Relaxed structures from a DFT study of Re on Si's site at the 90° Shockley partial in Si (Fd-3m)

They can include metastable forms and reference structures, such as a clean host or a free molecule. Learned potentials proposed many of the starting structures, and made any amorphous part.

The defect in the dipole's cell (ReSi575, net moment 1 μB), relaxed in r2SCAN:
576
Lattice="18.8602 -18.9094 0.0129 21.0645 18.9094 -0.0214 0 0 15.3992" pbc="T T T"
Si 19.628 -16.15 0.012
Si 21.818 -15.347 0.016
Si 15.048 -13.017 0.009
Si 21.733 -12.989 0.013
Si 17.273 -12.214 0.013
Si 23.918 -12.158 0.012
Si 10.544 -9.873 0.015
Si 17.257 -9.846 0.011
Si 23.901 -9.815 0.01
Si 19.485 -9.056 0.011
Si 19.526 -6.694 0.013
Si 26.138 -6.69 0.003
Si 8.26 -5.882 0.009
Si 15.073 -5.9 0.007
Si 21.757 -5.899 0.01
Si 28.351 -5.929 0.024
Si 28.404 -3.585 0.043
Si 15.176 -3.533 0.007
Si 21.873 -3.542 0.012
Si 3.675 -2.755 0.015
Si 17.453 -2.76 0.009
Si 30.582 -2.772 0.01
Si 24.111 -2.745 0.004
Si 17.753 -0.41 0.018
Si 1.067 0.396 0.019
Si 19.995 0.395 0.005
Si 20.262 2.746 0.013
Si 26.98 2.723 0.013
Si 33.956 2.672 -0.01
Si 7.334 2.791 0.001
Si 13.743 2.891 0.018
Si 29.289 3.409 0.034
Si 22.51 3.545 0.016
Si 36.178 3.523 -0.007
Si 15.954 3.598 0.01
Si 29.35 5.816 0.02
Si 16.016 5.933 0.008
Si 22.617 5.903 0.01
Si 31.594 6.631 -0.002
Si 18.226 6.705 0.005
Si 24.859 6.683 0.015
Si 24.891 9.049 0.006
Si 18.249 9.051 0.001
Si 13.85 9.813 0.02
Si 20.455 9.847 -0.002
Si 27.127 9.83 0.014
Si 13.831 12.144 0.044
Si 20.421 12.203 -0.01
Si 27.103 12.206 -0.001
Si 22.629 12.996 -0.008
Si 22.532 15.355 -0.015
Si 3.336 -0.397 0.076
Si 7.625 0.428 0.071
Si 13.353 0.608 0.267
Si 31.25 -0.565 0.743
Si 11.136 0.614 1.257
Si 33.418 -0.621 1.728
Si 11.724 -3.426 1.807
Si 10.575 2.865 1.761
Si 16.298 -16.153 1.926
Si 18.504 -15.351 1.936
Si 18.411 -12.993 1.934
Si 25.02 -12.956 1.922
Si 13.887 -12.261 1.935
Si 20.62 -12.2 1.935
Si 13.891 -9.867 1.928
Si 20.596 -9.843 1.933
Si 27.188 -9.814 1.906
Si 16.132 -9.066 1.939
Si 29.408 -9.093 1.924
Si 9.429 -9.043 1.942
Si 22.805 -9.041 1.935
Si 29.407 -6.773 1.931
Si 16.172 -6.689 1.942
Si 22.841 -6.69 1.936
Si 9.436 -6.637 1.929
Si 18.421 -5.909 1.939
Si 25.056 -5.905 1.928
Si 11.69 -5.826 1.869
Si 25.152 -3.552 1.934
Si 4.832 -3.532 1.944
Si 18.532 -3.545 1.944
Si 33.774 -2.916 1.917
Si 20.786 -2.752 1.936
Si 14.064 -2.704 1.911
Si 21.044 -0.398 1.938
Si 27.602 -0.415 1.934
Si 23.305 0.401 1.911
Si 37.654 0.393 1.867
Si 16.97 2.748 1.939
Si 23.606 2.749 1.942
Si 4.067 2.763 1.931
Si 32.711 3.376 1.921
Si 19.195 3.541 1.94
Si 6.219 3.61 1.904
Si 12.71 3.726 1.923
Si 32.711 5.793 1.919
Si 19.298 5.896 1.931
Si 25.977 5.883 1.94
Si 12.733 6.034 1.929
Si 14.95 6.729 1.933
Si 21.521 6.696 1.933
Si 8.339 6.771 1.861
Si 28.265 9.029 1.936
Si 14.956 9.056 1.937
Si 21.556 9.056 1.926
Si 17.154 9.842 1.923
Si 23.779 9.849 1.928
Si 17.119 12.185 1.914
Si 23.755 12.214 1.92
Si 19.308 12.989 1.914
Si 25.978 13.011 1.923
Si 19.206 15.341 1.899
Si 21.39 16.146 1.904
Si 21.043 18.501 1.899
Si 31.583 -5.963 1.973
Si 31.568 -3.614 1.997
Si 27.367 -2.775 1.963
Si 7.056 -2.704 1.954
Si 14.536 -0.375 2.014
Si 4.468 0.416 1.996
Si 16.758 0.394 1.967
Si 30.359 2.656 2.023
Si 25.888 3.513 1.952
Si 28.243 6.627 1.96
Si 6.783 -0.338 2.106
Si 29.801 0.35 2.333
Si 11.236 -0.342 3.467
Si 34.312 0.354 3.7
Si 9.462 3.683 3.695
Si 26.089 -9.068 3.839
Si 12.777 -9.032 3.846
Si 12.797 -6.632 3.825
Si 10.662 -2.649 3.755
Si 36.595 -0.415 3.787
Si 1.073 0.403 3.828
Si 26.527 0.373 3.836
Si 33.981 2.712 3.82
Si 13.684 2.78 3.83
Si 36.204 3.535 3.829
Si 9.446 6.008 3.763
Si 18.241 9.031 3.844
Si 20.446 9.837 3.849
Si 20.415 12.193 3.838
Si 27.145 12.257 3.845
Si 22.619 12.989 3.841
Si 22.517 15.346 3.83
Si 18.114 16.144 3.827
Si 19.632 -16.146 3.861
Si 21.82 -15.343 3.867
Si 15.061 -13.009 3.855
Si 21.726 -12.992 3.861
Si 17.285 -12.213 3.859
Si 23.92 -12.194 3.857
Si 10.547 -9.87 3.862
Si 23.889 -9.85 3.856
Si 17.263 -9.848 3.859
Si 19.489 -9.06 3.859
Si 19.528 -6.7 3.86
Si 26.097 -6.74 3.852
Si 28.311 -6.036 3.851
Si 15.061 -5.872 3.866
Si 21.753 -5.903 3.86
Si 8.323 -5.801 3.863
Si 28.339 -3.728 3.862
Si 34.83 -3.63 3.869
Si 15.138 -3.495 3.873
Si 21.861 -3.548 3.861
Si 8.31 -3.386 3.854
Si 3.652 -2.762 3.857
Si 24.087 -2.755 3.858
Si 17.434 -2.746 3.873
Si 3.313 -0.404 3.859
Si 17.73 -0.397 3.934
Si 24.307 -0.401 3.856
Si 13.436 0.422 3.907
Si 19.999 0.396 3.897
Si 20.268 2.748 3.868
Si 26.981 2.706 3.897
Si 7.287 2.894 3.856
Si 15.904 3.542 3.859
Si 22.514 3.545 3.866
Si 29.351 5.827 3.915
Si 15.996 5.891 3.853
Si 22.625 5.908 3.858
Si 31.604 6.635 3.852
Si 18.209 6.681 3.853
Si 24.869 6.695 3.859
Si 11.64 6.77 3.85
Si 11.638 9.09 3.854
Si 24.907 9.069 3.852
Si 13.851 9.827 3.853
Si 27.148 9.864 3.853
Si 13.836 12.159 3.864
Si 16.027 12.942 3.852
Si 30.474 -2.86 3.971
Si 29.315 3.428 3.978
Si 7.693 0.603 4.124
Si 29.907 -0.624 4.526
Si 9.899 0.606 5.123
Si 27.716 -0.608 5.58
Si 10.438 2.85 5.628
Si 11.715 -3.434 5.741
Si 33.447 -0.432 5.7
Si 37.709 0.401 5.708
Si 8.351 6.747 5.714
Si 19.226 15.341 5.75
Si 21.104 18.511 5.744
Si 16.293 -16.152 5.782
Si 18.5 -15.355 5.789
Si 18.409 -12.996 5.789
Si 25.015 -12.945 5.796
Si 13.94 -12.205 5.782
Si 20.618 -12.207 5.789
Si 20.588 -9.851 5.788
Si 13.917 -9.829 5.77
Si 27.193 -9.829 5.76
Si 22.797 -9.058 5.782
Si 29.399 -9.067 5.789
Si 9.43 -9.044 5.788
Si 16.153 -9.047 5.783
Si 16.188 -6.68 5.781
Si 22.824 -6.711 5.787
Si 29.402 -6.745 5.795
Si 9.436 -6.643 5.785
Si 31.609 -6.012 5.81
Si 18.434 -5.905 5.786
Si 25.035 -5.94 5.78
Si 11.685 -5.831 5.764
Si 31.593 -3.69 5.831
Si 25.102 -3.604 5.787
Si 4.813 -3.545 5.777
Si 18.547 -3.546 5.788
Si 27.312 -2.894 5.774
Si 33.717 -2.8 5.762
Si 7.024 -2.705 5.77
Si 14.027 -2.697 5.823
Si 20.799 -2.75 5.792
Si 21.083 -0.401 5.812
Si 4.293 0.406 5.82
Si 23.324 0.405 5.807
Si 16.955 2.744 5.79
Si 4.065 2.772 5.782
Si 23.601 2.756 5.796
Si 19.188 3.535 5.789
Si 25.873 3.531 5.8
Si 32.858 3.512 5.782
Si 6.225 3.629 5.8
Si 12.653 3.581 5.756
Si 12.699 5.926 5.761
Si 19.294 5.895 5.781
Si 25.97 5.899 5.791
Si 32.783 5.886 5.773
Si 14.915 6.684 5.77
Si 21.52 6.69 5.782
Si 28.225 6.674 5.807
Si 14.94 9.022 5.767
Si 21.553 9.05 5.775
Si 28.256 9.058 5.786
Si 17.148 9.804 5.769
Si 23.777 9.841 5.776
Si 17.131 12.143 5.759
Si 23.747 12.206 5.767
Si 19.311 12.983 5.761
Si 25.968 13 5.767
Si 21.409 16.148 5.759
Si 6.51 -0.372 5.883
Si 16.604 0.401 5.862
Si 30.636 2.687 5.878
Si 14.276 -0.337 5.954
Si 31.269 0.381 6.102
Si 9.807 -0.373 7.31
Si 10.409 -2.68 7.597
Si 26.811 0.341 7.609
Si 34.519 0.371 7.606
Si 9.457 3.674 7.588
Si 9.436 5.997 7.642
Si 19.625 -16.15 7.72
Si 21.816 -15.349 7.72
Si 15.068 -12.996 7.714
Si 21.73 -12.991 7.715
Si 17.289 -12.202 7.717
Si 23.917 -12.162 7.714
Si 10.55 -9.86 7.715
Si 17.264 -9.836 7.714
Si 23.898 -9.819 7.711
Si 12.788 -9.05 7.698
Si 19.491 -9.05 7.714
Si 26.106 -9.039 7.687
Si 12.82 -6.665 7.676
Si 19.53 -6.689 7.717
Si 26.133 -6.699 7.703
Si 8.259 -5.88 7.708
Si 15.078 -5.895 7.709
Si 21.76 -5.897 7.715
Si 28.347 -5.939 7.72
Si 28.398 -3.596 7.726
Si 34.835 -3.645 7.651
Si 8.184 -3.507 7.697
Si 15.18 -3.529 7.71
Si 21.874 -3.538 7.721
Si 3.674 -2.754 7.72
Si 17.459 -2.756 7.715
Si 24.113 -2.747 7.716
Si 17.766 -0.408 7.731
Si 24.486 -0.405 7.679
Si 36.724 -0.413 7.657
Si 1.057 0.395 7.744
Si 20.015 0.394 7.728
Si 20.265 2.745 7.717
Si 27.03 2.704 7.687
Si 34.011 2.707 7.71
Si 7.331 2.791 7.701
Si 13.74 2.891 7.718
Si 29.334 3.448 7.736
Si 22.512 3.542 7.721
Si 36.219 3.547 7.703
Si 15.95 3.601 7.708
Si 29.361 5.843 7.715
Si 16.013 5.937 7.702
Si 22.617 5.902 7.712
Si 31.61 6.649 7.697
Si 11.64 6.74 7.682
Si 18.224 6.705 7.705
Si 24.859 6.681 7.716
Si 24.891 9.05 7.706
Si 11.641 9.063 7.688
Si 18.248 9.051 7.702
Si 13.86 9.788 7.695
Si 20.454 9.849 7.698
Si 27.124 9.839 7.71
Si 13.853 12.108 7.699
Si 20.42 12.205 7.692
Si 27.1 12.212 7.698
Si 16.033 12.928 7.671
Si 22.627 12.999 7.694
Si 22.531 15.358 7.691
Si 18.121 16.132 7.669
Si 30.614 -2.883 7.79
Si 3.329 -0.397 7.788
Si 7.619 0.428 7.77
Si 13.35 0.608 7.966
Si 31.184 -0.641 8.234
Si 11.133 0.613 8.955
Si 33.332 -0.628 9.35
Si 11.723 -3.424 9.507
Si 10.573 2.865 9.46
Si 16.298 -16.156 9.649
Si 18.504 -15.351 9.647
Si 18.411 -12.993 9.641
Si 25.019 -12.958 9.624
Si 13.894 -12.254 9.637
Si 20.621 -12.199 9.639
Si 13.895 -9.861 9.631
Si 20.599 -9.841 9.637
Si 27.186 -9.819 9.608
Si 16.135 -9.062 9.641
Si 29.4 -9.093 9.628
Si 9.431 -9.038 9.642
Si 22.809 -9.038 9.638
Si 29.404 -6.771 9.635
Si 16.176 -6.685 9.645
Si 22.849 -6.686 9.639
Si 9.436 -6.634 9.629
Si 18.427 -5.905 9.644
Si 25.067 -5.899 9.632
Si 11.69 -5.823 9.57
Si 31.654 -3.806 9.643
Si 4.831 -3.532 9.647
Si 25.172 -3.546 9.643
Si 33.784 -2.915 9.589
Si 14.064 -2.702 9.612
Si 20.798 -2.747 9.647
Si 23.403 0.389 9.631
Si 37.643 0.388 9.644
Si 23.63 2.743 9.634
Si 4.066 2.762 9.634
Si 16.967 2.754 9.639
Si 32.733 3.391 9.628
Si 19.194 3.544 9.64
Si 25.914 3.494 9.633
Si 6.219 3.609 9.606
Si 12.708 3.727 9.622
Si 32.719 5.806 9.619
Si 19.296 5.898 9.631
Si 25.987 5.872 9.63
Si 12.731 6.034 9.629
Si 28.243 6.647 9.648
Si 14.949 6.728 9.63
Si 21.52 6.697 9.633
Si 8.337 6.767 9.563
Si 28.263 9.042 9.631
Si 14.957 9.052 9.631
Si 21.554 9.057 9.626
Si 17.153 9.842 9.624
Si 23.778 9.849 9.627
Si 17.117 12.185 9.619
Si 23.753 12.214 9.622
Si 19.307 12.988 9.617
Si 25.977 13.011 9.625
Si 19.204 15.339 9.609
Si 21.388 16.145 9.615
Si 21.037 18.5 9.642
Si 31.626 -6.103 9.656
Si 18.54 -3.541 9.651
Si 27.396 -2.775 9.659
Si 7.056 -2.705 9.656
Si 14.534 -0.374 9.713
Si 21.106 -0.398 9.651
Si 27.675 -0.425 9.667
Si 4.469 0.415 9.702
Si 16.754 0.399 9.668
Si 30.39 2.679 9.719
Si 6.784 -0.339 9.807
Si 29.902 0.356 9.857
Si 11.235 -0.342 11.165
Si 9.463 3.681 11.395
Si 12.775 -9.033 11.547
Si 26.104 -9.046 11.542
Si 12.796 -6.632 11.526
Si 10.661 -2.649 11.455
Si 36.462 -0.437 11.518
Si 34.075 0.27 11.473
Si 1.084 0.404 11.546
Si 33.93 2.659 11.543
Si 13.683 2.781 11.529
Si 36.165 3.504 11.539
Si 9.446 6.005 11.464
Si 18.237 9.034 11.546
Si 24.908 9.064 11.547
Si 20.444 9.837 11.55
Si 20.412 12.193 11.542
Si 27.146 12.255 11.545
Si 22.618 12.986 11.544
Si 22.514 15.342 11.537
Si 18.094 16.142 11.533
Si 19.636 -16.145 11.569
Si 21.824 -15.339 11.57
Si 15.04 -13.033 11.56
Si 21.732 -12.986 11.563
Si 17.269 -12.226 11.563
Si 23.926 -12.183 11.559
Si 10.547 -9.87 11.562
Si 17.258 -9.857 11.561
Si 23.902 -9.835 11.558
Si 19.487 -9.061 11.561
Si 19.534 -6.699 11.562
Si 26.128 -6.708 11.555
Si 28.343 -5.974 11.562
Si 15.059 -5.872 11.566
Si 21.764 -5.896 11.563
Si 8.323 -5.802 11.563
Si 28.402 -3.64 11.579
Si 34.806 -3.616 11.572
Si 15.136 -3.494 11.573
Si 21.885 -3.54 11.567
Si 8.311 -3.387 11.554
Si 30.641 -2.999 11.572
Si 3.65 -2.765 11.562
Si 17.433 -2.744 11.572
Si 24.121 -2.74 11.569
Si 3.32 -0.406 11.569
Si 17.735 -0.395 11.627
Si 24.441 -0.396 11.595
Si 13.433 0.423 11.604
Si 20.009 0.395 11.585
Si 20.275 2.748 11.562
Si 26.997 2.716 11.593
Si 7.289 2.892 11.557
Si 15.901 3.549 11.56
Si 22.524 3.542 11.556
Si 29.348 5.847 11.595
Si 15.992 5.9 11.557
Si 22.627 5.906 11.553
Si 31.6 6.636 11.552
Si 18.207 6.684 11.554
Si 24.873 6.689 11.55
Si 11.639 6.768 11.551
Si 11.637 9.087 11.555
Si 13.86 9.795 11.565
Si 27.149 9.863 11.554
Si 13.85 12.112 11.584
Si 16.018 12.95 11.553
Si 26.72 0.362 11.65
Si 29.295 3.462 11.66
Si 7.699 0.602 11.823
Si 30.573 -0.695 11.865
Si 9.904 0.606 12.824
Si 10.441 2.85 13.328
Si 11.714 -3.435 13.44
Si 37.659 0.385 13.393
Si 8.352 6.746 13.414
Si 21.076 18.506 13.437
Si 16.276 -16.164 13.481
Si 18.488 -15.36 13.489
Si 18.405 -12.999 13.488
Si 25.018 -12.944 13.496
Si 13.899 -12.246 13.482
Si 20.617 -12.202 13.488
Si 13.898 -9.858 13.47
Si 20.597 -9.843 13.487
Si 27.192 -9.831 13.46
Si 16.137 -9.065 13.482
Si 29.395 -9.07 13.489
Si 9.428 -9.047 13.489
Si 22.809 -9.039 13.482
Si 16.18 -6.692 13.479
Si 22.852 -6.685 13.486
Si 29.396 -6.748 13.499
Si 9.435 -6.646 13.485
Si 31.607 -6.05 13.524
Si 18.428 -5.911 13.483
Si 25.071 -5.891 13.48
Si 11.683 -5.833 13.464
Si 31.614 -3.742 13.546
Si 18.544 -3.551 13.483
Si 4.816 -3.55 13.477
Si 25.188 -3.54 13.485
Si 20.798 -2.751 13.486
Si 27.413 -2.758 13.503
Si 33.693 -2.775 13.471
Si 7.026 -2.707 13.469
Si 14.024 -2.697 13.521
Si 28.008 -0.451 13.513
Si 32.946 -0.486 13.462
Si 21.086 -0.401 13.497
Si 4.309 0.408 13.519
Si 23.329 0.405 13.487
Si 30.487 2.507 13.53
Si 16.956 2.745 13.487
Si 4.071 2.773 13.481
Si 23.602 2.757 13.491
Si 32.746 3.423 13.481
Si 19.19 3.536 13.482
Si 25.87 3.537 13.495
Si 6.228 3.63 13.5
Si 12.655 3.58 13.456
Si 32.732 5.822 13.473
Si 12.7 5.925 13.462
Si 19.295 5.895 13.478
Si 25.968 5.9 13.486
Si 14.915 6.687 13.483
Si 21.522 6.688 13.478
Si 28.226 6.665 13.507
Si 14.938 9.025 13.492
Si 21.554 9.049 13.473
Si 28.257 9.051 13.487
Si 17.144 9.81 13.472
Si 23.779 9.836 13.473
Si 17.12 12.151 13.463
Si 23.749 12.201 13.466
Si 19.303 12.984 13.464
Si 25.97 12.995 13.468
Si 19.209 15.34 13.455
Si 21.395 16.146 13.459
Si 6.52 -0.373 13.582
Si 14.272 -0.336 13.65
Si 16.598 0.403 13.551
Re 30.445 0.151 13.988
Si 9.811 -0.374 15.012
Si 34.364 0.326 15.222
Si 10.411 -2.681 15.297
Si 36.623 -0.422 15.311
Si 26.704 0.376 15.344
Si 9.46 3.675 15.288
Si 9.438 5.998 15.341
Si 12.78 -9.06 15.396
Si 26.108 -9.032 15.384
Si 12.816 -6.672 15.374
Si 34.805 -3.639 15.358
Si 8.186 -3.509 15.397
Si 24.418 -0.399 15.389
Si 11.643 6.738 15.381
Si 11.642 9.061 15.386
Si 16.02 12.936 15.375
Si 18.095 16.134 15.371
